Simulation summary

PBEsol on HSE06 geometries gives a vacancy–Si defect pair (V(N)–Si(B)) in h-boron nitride (P63/mmc, No. 194) (at the measured lattice, charge -1, spin 1/2, about C2 symmetry, nucleus: B with 3 N at 1.43 to 1.47 Å, 3.02 Å from the atom with the most spin, mean of 2 alike) an a_iso(¹¹B) of 3.12 MHz, a ¹¹B anisotropic hyperfine constant b (A∥ = a + 2b) of 0.60 MHz, a CQ(¹¹B) of 3.32 MHz and a ∫(ρ↑ − ρ↓) dV over the atom's Voronoi cell of 0.005 electrons.